| Crystal | Space group | Method | Remark | Result |
|---|---|---|---|---|
| TiPdGe | P-62m | optB88-vdW | doubtful: it includes the strain energy of another functional's geometry | formation energy -0.6 eV/atom |
| AuPS2 | Pm | BEEF-vdW | without LO-TO splitting | highest zone-center phonon frequency 573 cm-1 |